DFT results

NiSbSe (P213) / DFT-r2SCAN / DOS near E_F (about ±0.4 eV) 0.431 states/eV per atom
rock-salt LiCl (Fm-3m), neutral Li interstitial, 54-atom cell, Li-rich / PET-OMat-S (machine-learned potential) / formation energy 0.39 eV
Mo2SeTe3 (P3m1), Bi substituting for Te (site 3 of 3), 1 in 12 / rev-vdW-DF2 / substitution energy E_sub 1.34 eV
rhombohedral SnGeSSe (R3m), point defect V_Sn^{0}, relative to the pure elements, supercell of 28 atoms / DFT-PBE (remark: doubtful: it includes the strain energy of another functional's geometry) / formation energy 0.81 eV
(0 0 1) cubic zirconium surface (Fm-3m), 8.9-Å-thick slab / DFT-PBEsol / theoretical electronic band gap 0.00 eV [measured: bulk Zr (phase not stated): band gap 0 eV (a metal, no gap)]
Mg2Pt3O8 (R-3m) / SevenNet-l3i5 (machine-learned potential) / stiffness matrix element C44 9.31 GPa / isotropic Poisson ratio (VRH) 0.378 / longitudinal sound velocity v_l (polycrystalline) 4.460 km s⁻¹ / aggregate shear-wave velocity V_S 1.978 km s⁻¹ / Debye temperature from elastic wave velocities 289.1 K
hexagonal Li2AuP (P63/mmc), point defect Zn_Li, sublattice concentration 1/16 / r2SCAN+SOC (remark: doubtful: it includes the strain energy of another functional's geometry) / substitution energy E_sub 2.08 eV
rhombohedral VTaC2 (R-3m), point defect Mo_V, 25% Mo doping / DFT-PBE / lattice constant a 3.097 angstrom / c lattice constant 14.96 angstrom / mean distance between the dopant and its 6 nearest neighbours 2.178 angstrom / relative change in volume per atom 1.734 %
orthorhombic Al2TaNbO8 (Pnc2), point defect V_Ta^{0}, relative to the pure elements, supercell of 48 atoms / DFT-r2SCAN / formation energy 18.33 eV
monoclinic NbReGe4 (C2/m) / DFT-PBEsol / volume per atom 15.1 Å³ per atom
monoclinic W3S4Se2 (Cm), sheet, layer number N = 1 / optB88-vdW (remark: doubtful) / ionization potential (IP) 5.45 eV
monoclinic Cd3HgTe4 (Cm) / DFT-PBEsol / theoretical electronic band gap 0.20 eV [measured: Cd0.75Hg0.25Te (alloy, F-43m): optical gap 1.15 eV (film, electrodeposited as x = 0.72, annealed at 300 C with Hg loss, optical absorption)]
BiSb3Te6, point defect Cl_Te (site 2 of 6) in a sheet, sublattice concentration 1/12 / DFT-r2SCAN (remark: doubtful) / WF 4.45 eV
monoclinic Li4Cd2SiGeO8 (Pm), point defect V_O^{0} (site 4 of 6), 32-atom host supercell / r2SCAN+D3(BJ)-ATM / theoretical widest gap in the density of states around E_F 2.951 eV / theoretical HOMO-LUMO energy gap ΔE_HL 2.951 eV
(11-20) rhombohedral Cd2NF surface (R-3m), 3.5-Å-thick slab / RPBE (remark: doubtful: it includes the strain energy of another functional's geometry) / specific surface energy 0.80 J/m²
(0 1 0) orthorhombic SnGeO4 surface (Cmmm), 16.4-Å-thick slab / HSE06@PBE / theoretical electronic band gap 2.43 eV
monoclinic cesium chromium trichloride (C2/m) / PBEsol+U (remark: not the ground state) / magnetic moment per atom 0.80 μB per atom
(11-20) AlB2-type yttrium diboride surface, 8.2-Å-thick slab / DFT-PBE / WF 3.01 eV
monoclinic SiGe5N8 (Pm), point defect V_Ge^{0} (site 2 of 5), 28-atom host supercell / DFT-PBEsol / mean outward NN displacement Δr around the defect 0.014 angstrom / greatest distance moved by any host atom 0.230 angstrom
(1 1 0) zinc-blende boron phosphide surface (F-43m), 20.8-Å-thick slab / DFT-PBE / electron affinity 5.11 eV
Mo2Ta2S7Se (P3m1) / PBE+D3(BJ) / lattice constant a 3.242 angstrom / c lattice constant 24.21 angstrom
Cu2InAlS4 (I-4), Pb substituting for Cu (site 1 of 2), 1 in 8 / DFT-PBE / substitution energy E_sub 1.88 eV
hcp Y (P63/mmc), (10-11) surface, 13.6 Å film / DFT-PBEsol / specific surface energy 1.08 J/m²
trigonal Si2CGe (P3m1) / DFT-PBE / DOS near E_F (about ±0.4 eV) 0.195 states/eV per atom